Task: estimate the r2SCAN result for IrNiAg2Al6 in Amm2.
Answer: calculated bandgap 0.00 eV

Q: What does r2SCAN give for YLuH2O2S2 in Pm?
A: The optical absorption threshold at 10 per micron is 4.027 eV, the spectral reflectance at 589 nm is 15.52 %, the n at 589 nm is 2.300, the imaginary refractive index (589 nm) is 0.000, the n at 193 nm is 2.218 and the imaginary refractive index (193 nm) is 1.317.